| compound | space group | functional | result |
|---|---|---|---|
| AlB3N4 | Imm2 | PET-OMAD-S+D3(BJ) (machine-learned potential) | atomic volume 9.7 Å^3/atom |
| WCo2 | Fd-3m | DFT-PBEsol | DOS near EF (about ±0.2 eV) 1.598 states/eV per atom; spin polarization near the Fermi level -10.59 %; largest atomic spin magnetic moment 0.215 μ_B |